Simulation summary

Task: estimate the HSE06@PBE result for rhombohedral LuORbS(11-20) surface [R3m] (film 7.4 angstroms in thickness).
Answer: calculated energy band gap 3.4 eV

Q: What does DFT (PBEsol) give for a 2D sheet of Bi2Te3 (dibismuth tritelluride)?
A: The calculated energy band gap is 1.0 eV.

Task: estimate the HSE06@PBE result for trigonal CsI2In(10-10) surface [P-3m1] (film 13.4 angstroms in thickness).
Answer: calculated energy band gap 3.1 eV

Q: What does r2SCAN+rVV10 give for orthorhombic CoCuV [Imm2]?
A: The calculated energy band gap is 0.0 eV.

Task: estimate the DFT (PBE) result for a (110) slab of MnNi2Si (~8 Å thick).
Answer: calculated energy band gap 0.0 eV

Task: estimate the HSEsol result for the (100) surface of HfO2 [Pca21] (10.4 Å film) (remark: doubtful: the cells may differ in a second way, such as a distortion that only some of them made, so their differences needn't come from the stated change).
Answer: calculated energy band gap 5.6 eV
Experiment gives bulk HfO2 (amorphous) a band gap of 5.7 eV (electron energy loss spectroscopy).

Task: estimate the PW91 result for orthorhombic KLaO6Sn2 [Amm2].
Answer: calculated energy band gap 0.9 eV

Task: estimate the DFT-LDA result for monoclinic Ge2Si2TiV(100) surface [C2] (film 6.2 angstroms in thickness).
Answer: calculated energy band gap 0.0 eV

Task: estimate the DFT (PBEsol) result for a (0001) slab of rhombohedral Lu2S3 (lutetium sesquisulfide) [R-3c] (film 9.0 angstroms in thickness).
Answer: calculated energy band gap 2.3 eV
Measurements on bulk Lu2S3 (corundum, R-3c) find a band gap of 3.18 eV.

Task: estimate the HSE06@PBE result for zinc-blende boron monophosphide.
Answer: calculated energy band gap 2.0 eV
Experiment gives it a band gap of 2.1 eV (zincblende, 300 K).

Q: What does HSE06@PBE give for the (11-20) surface of MgHgZn2S4 [P3m1] (5.9 Å film)?
A: The calculated energy band gap is 3.2 eV.

Q: What does DFT (PBEsol) give for PbCdSnTeSe2 [Cm]?
A: The calculated energy band gap is 0.0 eV.